AgBiF4 [No. 141] was studied in r²SCAN shifted to the HSE06 gap, where its refractive index at long wavelengths equals 1.76, its electronic permittivity equals 3.08, its refractive index at 589 nm equals 1.78, its birefringence at long wavelengths equals 0.005, its birefringence at 589 nm equals 0.005 and its Abbe number equals 40.
MgAg2Zn10 [No. 69] was studied in r2SCAN (remark: metallic, and in good metals electrons carry most of the heat), where its bulk over shear modulus equals 3.54, its longitudinal sound speed equals 4.04 km/s, its transverse sound speed equals 1.83 km/s, its mean sound speed equals 2.06 km/s, its Debye temperature equals 245 K and its minimum lattice thermal conductivity equals 0.68 W/(m K).